DFT results

Within GGA-PBEsol, GeZnSnO4 (Imma, No. 74) is found to have an orientationally averaged effective hole mass (harmonic average) of 1.377 m₀. An ultrathin sheet of MnP2SnS6 (C2, No. 5) (1 layer) was studied in r²SCAN+rVV10, where its orientationally averaged effective hole mass (harmonic average) equals 0.712 m₀ and its largest atomic spin magnetic moment equals 4.379 μB. Ba6SiGeO10 (I-42m, No. 121) was studied in DFT-LDA (remark: doubtful), where its orientationally averaged effective hole mass (harmonic average) equals 1.148 m₀. Within PBE+D3(BJ), Ga3AlIn4S2Se6 (P3m1, No. 156) is found to have an orientationally averaged effective hole mass (harmonic average) of 0.231 m₀.